Pd(111) on top of baddeleyite-structured HfO2(−111) was studied in r2SCAN+rVV10, where its spacing equals 1.65 Å.
Within r2SCAN+rVV10, Au(111) on top of ZrSiO4(101) is found to have a spacing of 2.56 Å.
Within r2SCAN+rVV10, Au(001) on top of Y2O3(110) is found to have a spacing of 2.33 Å.
Within r2SCAN+rVV10, Cr(110) on top of K-terminated KMgF3(001) is found to have a spacing of 2.76 Å.
Ni(001) on top of Ta2O5(111) was studied in r2SCAN+rVV10, where its spacing equals 1.43 Å.
Within r2SCAN+rVV10, Pt(001) on top of CaF2(111) is found to have a spacing of 2.43 Å.
CoAl(110) on ZrO2(210) (polar orthorhombic hafnia structure) was studied in r2SCAN+rVV10, where its spacing equals 1.60 Å.
Ag(111) on top of β-gallia-structured Al2O3(100) was studied in r2SCAN+rVV10, where its spacing equals 2.89 Å.
Within r2SCAN+rVV10, Bi(0001) on top of polar orthorhombic hafnia-structured HfO2(100) is found to have a spacing of 2.42 Å.
Within r2SCAN+rVV10, Ir(111) on Pb-ended PbTiO3(100) (tetragonal perovskite structure) is found to have a spacing of 2.32 Å.
Within r2SCAN+rVV10, Pd(001) on top of YOF(0001) is found to have a spacing of 2.29 Å.
Within r2SCAN+rVV10, Nb(110) on ZrO2(101) (tetragonal zirconia structure) is found to have a spacing of 1.38 Å.
Ni(001) on top of LiCl(001) was studied in r2SCAN+rVV10, where its spacing equals 2.35 Å.
Ag(001) on top of Y2Si2O7(111) was studied in r2SCAN+rVV10, where its spacing equals 2.25 Å.
Ta(110) on top of brookite-structured TiO2(110) was studied in r2SCAN+rVV10, where its spacing equals 1.21 Å.
Within r2SCAN+rVV10, TiAl(101) on HfO2(110) (polar orthorhombic hafnia structure) is found to have a spacing of 1.13 Å.